First-principles data

compound  case  method  remark  result
the aqueous cleavage of the Si-N bond of Si(OH)2-NH in the ring Si(OH)2NH(SiH2NH)2 (a cluster model of silicon nitride) by water (helped by H3PO4)  3 further explicit waters, etchant at 1 mol/L, associative path  r²SCAN-D4/SMD//B3LYP-D4  this method missed its lab check; the change with temperature is unreliable; ωB97M-V's Si-N barriers are far below those from measured etch rates  log10 of the pseudo-first-order Eyring rate constant per bond in s⁻¹ at 80 °C and 1 mol/L etchant 5.7; log10 of the pseudo-first-order Eyring rate constant per bond in s⁻¹ at 160 °C and 1 mol/L etchant 5.2
aqueous cleavage of the Si-O bond of Si(OSi(OH)3)F2-OSi(OH)3 (a cluster model of SiO2) by OH⁻  extra explicit waters: 3, etchant: 1 M, mechanism: associative  LC-ωPBE-D3(BJ)/SMD//B3LYP-D4  this method missed its lab check; the change with temperature is unreliable  log10 of the pseudo-first-order Eyring rate constant per bond in s⁻¹ at 80 °C and 1 mol/L etchant 4.9
the aqueous cleavage of the Ge-H bond of Ge(SiH3)2(OH)-H (a cluster model of SiGe) by HF  3 further explicit waters, etchant at 1 mol/L, associative path  ωB97M-V/C-PCM//B3LYP-D4  this method missed its lab check; the change with temperature is unreliable; ωB97M-V's barriers for Ge and SiGe are far above those from measured etch rates  log10 of the pseudo-first-order Eyring rate constant per bond in s⁻¹ at 80 °C and 1 mol/L etchant -8.3
HCl-mediated Si–N bond cleavage in the Si(NHSiH3)3-NH2 cluster model of SiN_x in water  reactants plus 3 explicit H2O, preformed etchant complex conc. 1 M, associative mechanism  r²SCAN-D4/SMD//B3LYP-D4  this method missed its lab check; the change with temperature is unreliable; ωB97M-V's Si-N barriers are far below those from measured etch rates  log10 of the Eyring rate constant per bond (s⁻¹) at 80 °C and 1 M preassociated etchant 3.7
Al–O bond-breaking step in the wet etching of Al2O3 (modeled by the Al(OH)2(H2O)-OAl(OH)2(H2O) cluster) by aqueous HO2⁻ with retention of the etchant's O–O bond  3 extra explicit H2O, [etchant] = 1 M, incoming ligand coordinates to the metal first  r²SCAN-D4/SMD//B3LYP-D4  this method missed its lab check; the change with temperature is unreliable; the metal has fewer neighbors than in many solids, so may react far more easily than its film; the metal may hold too few waters; ωB97M-V's barriers on metals are below measured ones; forms with a further bridge, which can be much lower, were left out  log10 of the pseudo-first-order Eyring rate constant per bond in s⁻¹ at 80 °C and 1 mol/L etchant 5.8
the aqueous cleavage of the Zr-N bond of ZrF3-NHZr(OH)3 (a cluster model of the oxidised surface of a nitride of Zr) by HCl  3 further explicit waters, etchant at 1 mol/L, its parts already together, a path on which the metal first binds the new group  r²SCAN-D4/SMD//B3LYP-D4  this method missed its lab check; the change with temperature is unreliable; the metal has fewer neighbors than in many solids, so may react far more easily than its film; the metal may hold too few waters; ωB97M-V's barriers on metals are below measured ones; forms with a further bridge, which can be much lower, were left out  log10 of the Eyring rate constant per bond (s⁻¹) at 80 °C and 1 M preassociated etchant 4.0
Si–O hydrolysis (cluster: SiF3-OSi(OH)3, model for: SiO2, reagent and solvent: water)  associative mechanism, in pure water, 3 extra water molecules treated explicitly  r²SCAN-D4/SMD//B3LYP-D4  this method missed its lab check; the change with temperature is unreliable  decadic logarithm of the Eyring–Polanyi rate per bond in s⁻¹ at 80 °C in neat water 8.3; decadic logarithm of the Eyring–Polanyi rate per bond in s⁻¹ at 160 °C in neat water 7.4
the aqueous cleavage of the Si-Si bond of SiH-Si under the dimer of a nine-atom cage cut from Si(100) and capped with H (a cluster model of silicon) by OH⁻  3 further explicit waters, etchant at 1 mol/L, associative path  LC-ωPBE-D3(BJ)/SMD//B3LYP-D4  this method missed its lab check; the change with temperature is unreliable  log10 of the pseudo-first-order Eyring rate constant per bond in s⁻¹ at 80 °C and 1 mol/L etchant 0.8
Ge–Si hydrolysis (cluster: Ge(GeH3)(SiH3)(OH)-SiH3, model for: SiGe, reagent and solvent: water)  3 additional explicit water molecules, pure water, direct pathway without an adduct  r²SCAN-D4/SMD//B3LYP-D4  this method missed its lab check; the change with temperature is unreliable; ωB97M-V's barriers for Ge and SiGe are far above those from measured etch rates  decadic logarithm of the Eyring–Polanyi rate per bond in s⁻¹ at 80 °C in neat water -12.4; decadic logarithm of the Eyring–Polanyi rate per bond in s⁻¹ at 160 °C in neat water -9.2
cleavage of the Si–Ge bond by HF in water for the Si(GeH3)2F-GeH3 cluster model of SiGe  extra explicit waters: 3, etchant: 1 M, mechanism: associative  ωB97M-V/C-PCM//B3LYP-D4  this method missed its lab check; the change with temperature is unreliable; ωB97M-V's barriers for Ge and SiGe are far above those from measured etch rates  log10 of the pseudo-first-order Eyring rate constant per bond in s⁻¹ at 80 °C and 1 mol/L etchant -2.1
the aqueous cleavage of the Ti-N bond of Ti(OH)3-NH2 (a cluster model of the oxidised surface of a nitride of Ti) by HF with H3O⁺  3 further explicit waters, etchant at 1 mol/L, its parts already together, a path on which the metal first binds the new group  r²SCAN-D4/SMD//B3LYP-D4  this method missed its lab check; the change with temperature is unreliable; the metal has fewer neighbors than in many solids, so may react far more easily than its film; the metal may hold too few waters; ωB97M-V's barriers on metals are below measured ones  log10 of the Eyring rate constant per bond (s⁻¹) at 80 °C and 1 M preassociated etchant 6.9
Ge–Si oxidation by HO2⁻(aq) in SiGe modeled as the Ge(SiH3)3-SiH3 cluster  3 additional explicit water molecules, 1 M etchant, stepwise oxidation  ωB97M-V/C-PCM//B3LYP-D4  this method missed its lab check; the change with temperature is unreliable; the vibrations don't confirm a saddle; a lower path may exist; ωB97M-V's barriers for Ge and SiGe are far above those from measured etch rates  log10 of the pseudo-first-order Eyring rate constant per bond in s⁻¹ at 80 °C and 1 mol/L etchant 6.6
the aqueous cleavage of the Si-C bond of Si(CH3)2(OH)-CH3 (a cluster model of a low-k organosilicate) by HF2⁻  3 further explicit waters, etchant at 1 mol/L, direct path with no adduct  DLPNO-CCSD(T)/CBS//B3LYP-D4 plus ωB97M-V/SMD solvation  this method missed its lab check; the change with temperature is unreliable; B3LYP-D4 and ωB97M-V disagree, so the saddle may be misplaced  log10 of the pseudo-first-order Eyring rate constant per bond in s⁻¹ at 80 °C and 1 mol/L etchant -13.2
wet-etch step in which aqueous HF2⁻ breaks the Hf-O bond of the HfO2 cluster model Hf(OH)3-OHf(OH)3  3 extra explicit H2O, [etchant] = 1 M, incoming ligand coordinates to the metal first  r²SCAN-D4/SMD//B3LYP-D4  this method missed its lab check; the change with temperature is unreliable; the metal has fewer neighbors than in many solids, so may react far more easily than its film; the metal may hold too few waters; ωB97M-V's barriers on metals are below measured ones; forms with a further bridge, which can be much lower, were left out  log10 of the pseudo-first-order Eyring rate constant per bond in s⁻¹ at 80 °C and 1 mol/L etchant 6.3
aqueous oxidation of the Ge-Si bond of GeH2-Si on an edge of a ten-atom cage cut from silicon and capped with H, as on a (100) face, with Si elsewhere (a cluster model of SiGe) by HO2⁻  3 additional explicit water molecules, 1 M etchant, stepwise oxidation  LC-ωPBE-D3(BJ)/SMD//B3LYP-D4  this method missed its lab check; the change with temperature is unreliable; ωB97M-V's barriers for Ge and SiGe are far above those from measured etch rates  log10 of the pseudo-first-order Eyring rate constant per bond in s⁻¹ at 80 °C and 1 mol/L etchant -2.3
Si–C bond scission by water in the low-k SiOCH cluster model SiF3–CH3 under aqueous conditions  associative mechanism, in pure water, 4 extra water molecules treated explicitly  r²SCAN-D4/SMD//B3LYP-D4  this method missed its lab check; the change with temperature is unreliable  decadic logarithm of the Eyring–Polanyi rate per bond in s⁻¹ at 80 °C in neat water -8.2; decadic logarithm of the Eyring–Polanyi rate per bond in s⁻¹ at 160 °C in neat water -6.1
aqueous cleavage of the Ge-Si bond of Ge(OSiH3)(SiH3)2-SiH3 (a cluster model of SiGe under its native oxide) by F⁻  extra explicit waters: 3, etchant: 1 M, mechanism: associative  r²SCAN-D4/SMD//B3LYP-D4  this method missed its lab check; the change with temperature is unreliable; ωB97M-V's barriers for Ge and SiGe are far above those from measured etch rates  log10 of the pseudo-first-order Eyring rate constant per bond in s⁻¹ at 80 °C and 1 mol/L etchant -10.1
Si–Sn hydrolysis (cluster: SiH2(OH)-SnH3, model for: SiGeSn, reagent and solvent: water)  3 additional explicit water molecules, pure water, direct pathway without an adduct  ωB97M-V/C-PCM//B3LYP-D4  this method missed its lab check; the change with temperature is unreliable  decadic logarithm of the Eyring–Polanyi rate per bond in s⁻¹ at 80 °C in neat water 2.9; decadic logarithm of the Eyring–Polanyi rate per bond in s⁻¹ at 160 °C in neat water 3.3
acidic Si–O hydrolysis by H3O⁺(aq) in borosilicate glass modeled as the SiF3–OB(OH)2 cluster  extra explicit waters: 3, etchant: 1 M, mechanism: associative  ωB97M-V/C-PCM//B3LYP-D4  this method missed its lab check; the change with temperature is unreliable; a lower path may exist; probably too high, as the hydronium must stay beside the bond  log10 of the pseudo-first-order Eyring rate constant per bond in s⁻¹ at 80 °C and 1 mol/L etchant -0.6; log10 of the pseudo-first-order Eyring rate constant per bond in s⁻¹ at 160 °C and 1 mol/L etchant 0.0
the aqueous cleavage of the Si-Si bond of Si(SiH3)2(OH)-SiH3 (a cluster model of silicon) by HCl  3 further explicit waters, etchant at 1 mol/L, its parts already together, direct path with no adduct  ωB97M-V/C-PCM//B3LYP-D4  this method missed its lab check; the change with temperature is unreliable  log10 of the Eyring rate constant per bond (s⁻¹) at 80 °C and 1 M preassociated etchant -8.1
water-induced Ge–H bond rupture in GeH(SiH3)F–H, a cluster model for SiGe, in aqueous solution  associative mechanism, in pure water, 3 extra water molecules treated explicitly  PBE0-D3(BJ)/SMD//B3LYP-D4  this method missed its lab check; the change with temperature is unreliable; ωB97M-V's barriers for Ge and SiGe are far above those from measured etch rates  decadic logarithm of the Eyring–Polanyi rate per bond in s⁻¹ at 80 °C in neat water -6.8; decadic logarithm of the Eyring–Polanyi rate per bond in s⁻¹ at 160 °C in neat water -4.6
the aqueous oxidation of the Si-H bond of Si(GeH3)(SiH3)2-H (a cluster model of SiGe) by H2O2  3 further explicit waters, etchant at 1 mol/L, one-step oxidation  PBE0-D3(BJ)/SMD//B3LYP-D4  this method missed its lab check; the change with temperature is unreliable; B3LYP-D4 and ωB97M-V disagree, so the saddle may be misplaced  log10 of the pseudo-first-order Eyring rate constant per bond in s⁻¹ at 80 °C and 1 mol/L etchant -9.4
the aqueous cleavage of the Si-H bond of Si(SiH3)F2-H (a cluster model of silicon) by F⁻  3 further explicit waters, etchant at 1 mol/L, associative path  DLPNO-CCSD(T)/CBS//B3LYP-D4 plus ωB97M-V/SMD solvation  this method missed its lab check; the change with temperature is unreliable  log10 of the pseudo-first-order Eyring rate constant per bond in s⁻¹ at 80 °C and 1 mol/L etchant -2.4
Ga–N hydrolysis (cluster: Ga(OH)2(H2O)-NHGa(OH)2(H2O), model for: GaN, reagent and solvent: water)  +3 explicit H2O, pure H2O, hydrolysis  r²SCAN-D4/SMD//B3LYP-D4  this method missed its lab check; the change with temperature is unreliable; the metal has fewer neighbors than in many solids, so may react far more easily than its film; the metal may hold too few waters; ωB97M-V's barriers on metals are below measured ones; forms with a further bridge, which can be much lower, were left out  decadic logarithm of the Eyring–Polanyi rate per bond in s⁻¹ at 80 °C in neat water 4.0; decadic logarithm of the Eyring–Polanyi rate per bond in s⁻¹ at 160 °C in neat water 4.9
wet-etch step in which aqueous OH⁻ breaks the Ge-Te bond of the GeTe cluster model GeH2(OH)-TeGeH3  reactants plus 3 explicit H2O, etchant conc. 1 M, direct non-adduct route  ωB97M-V/C-PCM//B3LYP-D4  this method missed its lab check; the change with temperature is unreliable  log10 of the pseudo-first-order Eyring rate constant per bond in s⁻¹ at 80 °C and 1 mol/L etchant 6.1
the aqueous cleavage of the Si-N bond of Si(OH)3-NHSiH3 (a cluster model of silicon nitride) by NH3  3 further explicit waters, etchant at 1 mol/L, associative path  DLPNO-CCSD(T)/CBS//B3LYP-D4 plus ωB97M-V/SMD solvation  this method missed its lab check; the change with temperature is unreliable; ωB97M-V's Si-N barriers are far below those from measured etch rates  log10 of the pseudo-first-order Eyring rate constant per bond in s⁻¹ at 80 °C and 1 mol/L etchant -2.2
cleavage of the Ge–O bond in Ge(OH)3-OH by aqueous HF2⁻  extra explicit waters: 3, etchant: 1 M, mechanism: associative  LC-ωPBE-D3(BJ)/SMD//B3LYP-D4  this method missed its lab check; the change with temperature is unreliable  log10 of the pseudo-first-order Eyring rate constant per bond in s⁻¹ at 80 °C and 1 mol/L etchant 6.2
aqueous acid attack by H3O⁺ on cluster-modeled MoO3 (MoO2(OH)-OMoO2OH) with hydrolytic Mo-O bond rupture  extra explicit H2O: 3, etchant: 1 mol/L, reaction type: hydrolysis  PBE0-D3(BJ)/SMD//B3LYP-D4  this method missed its lab check; the change with temperature is unreliable; rough, as its top isn't a saddle; probably too high, as the hydronium must stay beside the bond; the metal has fewer neighbors than in many solids, so may react far more easily than its film; the metal may hold too few waters; ωB97M-V's barriers on metals are below measured ones; forms with a further bridge, which can be much lower, were left out  log10 of the pseudo-first-order Eyring rate constant per bond in s⁻¹ at 80 °C and 1 mol/L etchant 3.8; log10 of the pseudo-first-order Eyring rate constant per bond in s⁻¹ at 160 °C and 1 mol/L etchant 3.4
aqueous reaction Si(NH2)2F-NHSiH3 + H3PO4 + H3O⁺ (Si–N cleavage, silicon nitride cluster model)  reactants plus 3 explicit H2O, preformed etchant complex conc. 1 M, associative mechanism  PBE0-D3(BJ)/SMD//B3LYP-D4  this method missed its lab check; the change with temperature is unreliable; probably overstates the barrier, as another protonated group would leave first; ωB97M-V's Si-N barriers are far below those from measured etch rates  log10 of the Eyring rate constant per bond (s⁻¹) at 80 °C and 1 M preassociated etchant 5.6; log10 of the Eyring rate constant per bond (s⁻¹) at 160 °C and 1 M preassociated etchant 7.0
aqueous reaction Si(NH2)(OH)2-NH2 + HF + H3O⁺ (Si–N cleavage, silicon nitride cluster model)  reactants plus 3 explicit H2O, preformed etchant complex conc. 1 M, associative mechanism  LC-ωPBE-D3(BJ)/SMD//B3LYP-D4  this method missed its lab check; the change with temperature is unreliable; ωB97M-V's Si-N barriers are far below those from measured etch rates  log10 of the Eyring rate constant per bond (s⁻¹) at 80 °C and 1 M preassociated etchant 5.1
the aqueous cleavage of the B-O bond of B(OH)F-OSi(OH)3 (a cluster model of borosilicate glass) by water  3 further explicit waters, in pure water, associative path  ωB97M-V/C-PCM//B3LYP-D4  this method missed its lab check; the change with temperature is unreliable  decadic logarithm of the Eyring–Polanyi rate per bond in s⁻¹ at 80 °C in neat water 6.9; decadic logarithm of the Eyring–Polanyi rate per bond in s⁻¹ at 160 °C in neat water 6.4
the aqueous cleavage of the Ge-Si bond of Ge(SiH3)2(OH)-SiH3 (a cluster model of SiGe) by F⁻  3 further explicit waters, etchant at 1 mol/L, associative path  LC-ωPBE-D3(BJ)/SMD//B3LYP-D4  this method missed its lab check; the change with temperature is unreliable; ωB97M-V's barriers for Ge and SiGe are far above those from measured etch rates  log10 of the pseudo-first-order Eyring rate constant per bond in s⁻¹ at 80 °C and 1 mol/L etchant -12.4